First-principles data

When atomic H adsorbed on Al/Sc-terminated Al3Sc(111) precovered with 4.3 N(CH3)2 per nm² (1.16 nm² cell) is calculated with rev-vdW-DF2, the net charge of the adsorbed species by Bader analysis is -0.85 e, the work function change upon adsorption, ΔΦ is -0.02 eV and the harmonic ν$_{max}$ of the adsorbate is 1078 cm-1.
When the reaction Al-O + NH3 → Al-NH2 + H-O of one molecule with one Al-O bond in Al$_{2}$SiO$_{5}$ in the amorphous state (for one 1.7 Å Al–O bond chosen for its low-energy transition state, attacked Al coordinated by 4 O, leaving O by 2 Al, Al–O–Al angle 126°) is calculated with r2SCAN on r2SCAN+rVV10 geometries (remark: not checked against measurements; a learned potential made the glass; other bonds change too; the search is unsure in glasses with a metal), the energy of the pre-reaction complex relative to the gas-phase molecule and the bare glass is -0.63 eV.
When the vapor-phase ligand metathesis of SiH$_{3}$I with AlH$_{3}$ giving SiH$_{4}$ and AlH$_{2}$I is calculated with transition-state theory with Eckart tunneling on ωB97M-V//ωB97X-D3(BJ) (remark: not checked against measurements), the common logarithm of the limiting high-pressure reaction probability per collision at 100 °C is -5.0, the common logarithm of the limiting high-pressure reaction probability per collision at 200 °C is -4.7, the common logarithm of the limiting high-pressure reaction probability per collision at 300 °C is -4.4 and the common logarithm of the limiting high-pressure reaction probability per collision at 400 °C is -4.2.
When a strontium substitutional on hafnium in HZO (space group Pc) (polar orthorhombic phase, Hf and Zr in alternate (001) planes, charge -1, spin 1/2, about C1 symmetry, nucleus: O with 2 Hf at 2.04 to 2.14 Å and 1 Zr at 2.16 Å, 4.56 Å from the atom with the most spin) is calculated with DD-PBE0 on HSE06 geometries (remark: this charge is never the stable one), the isotropic hyperfine interaction with the oxygen-17 nucleus is -2.58 MHz, the A$_{dip}$(¹⁷O) (A∥ = A$_{iso}$ + 2A_dip) is -2.98 MHz, the ¹⁷O quadrupole coupling constant is 1.49 MHz and the atomic spin population (Voronoi partitioning) is 0.017 electrons.
We ran r2SCAN on a tellurium substitutional on oxygen in wurtzite zinc oxide (space group P6$_{3}$mc) (overall spin moment 1 μB when the defect charge is +1, 0 μB when it is 0) (remark: from an extrapolated curve; such values missed their lab check) and found that its Franck–Condon relaxation energy in charge state +1 after a vertical transition from charge state 0 is 0.42 eV and its Huang–Rhys S of the final charge state +1 after a vertical transition at the geometry of charge state 0 is 14.
When boron nitride (space group P6$_{3}$/mmc) (layered hexagonal form, [2$\bar{1}$$\bar{1}$0] tension, lateral stresses zero) is calculated with optB88-vdW (remark: past the first instability in r2SCAN+rVV10), the true stress at 25% tensile strain is 104.1 GPa, the true stress at 27.5% tensile strain is 106.3 GPa, the true stress at 30% tensile strain is 107.3 GPa, the true stress at 32.5% tensile strain is 107.3 GPa, the true stress at 35% tensile strain is 107.5 GPa and the true stress at 37.5% tensile strain is 106.9 GPa.
When the vapor-phase ligand metathesis of HfI$_{4}$ with SiH$_{2}$Cl$_{2}$ giving HfHI$_{3}$ and SiHCl$_{2}$I is calculated with ωB97X-D3(BJ), the entropy of reaction at 298 K and 1 bar is 28.1 J/(mol K) and the change in zero-point energy on reaction is -4.3 kJ mol⁻¹.
When a surface Mo atom (bonded to 10 Mo, and to N of the adsorbate; 0.1 Å above the adsorbate-free surface's top heavy atom) beside intact adsorbed SiH2(NMe2)2 on bare Mo(110) slab (adsorption density 0.89 nm⁻²) is calculated with r2SCAN+rVV10, the shortest Mo–Mo bond length is 2.67 angstrom, the max. Mo-Mo bond distance is 3.24 angstrom and the substrate–adsorbate bond distance d(Mo–N) is 2.33 angstrom.